DFT results

According to r²SCAN+rVV10, the band of the Si-N stretch of NH2 bonded to Si (3 modes per cell) at the reacting site before the step N-H* + SiMe3(NMe2) → N-SiMe3* + HNMe2 on dimerized Si(100)-(2×1) slab with one Si–NH2 and one Si–H bond per dimer (all Si–NH2 on the same side of the row) (simulation cell of 1.2 nm²) (remark: not checked against measurements) has a per-cell infrared absorption intensity for light polarized normal to the surface of 36 km/mol.

According to GGA-PBEsol, the band of the twist of CH2 bonded to C and N (mixed with the wag of CH2 bonded to two C; the higher in wavenumber of 2 such; one mode per cell) at the reacting site after the step O-H* + SiMe3(NC4H8) → O-SiMe2(NC4H8)* + CH4 on (101) surface of α-cristobalite SiO2 with 4.9 Q³ silanols/nm² (simulation cell of 1.6 nm²) (remark: not checked against measurements; the product may have lower forms; rough, from few k-points) has an infrared intensity per cell, sum of the two in-plane polarizations of 1.7 km/mol.

According to GGA-PBEsol, the band of the rock of NH2 bonded to Hf and Si (mixed with the twist of NH2 bonded to Hf and Si; one mode per cell) at the reacting site before the step N-H* + N-HfCl3* → (N)2HfCl2* + HCl (earlier: HfCl4 binds at N-H and loses Cl as HCl) on β-Si3N4(0001) with 6.0 NH2 and 6.0 NH per nm² (1.5 nm² cell) (remark: not checked against measurements; rough, from few k-points) has an infrared intensity per cell, sum of the two in-plane polarizations of 150 km/mol.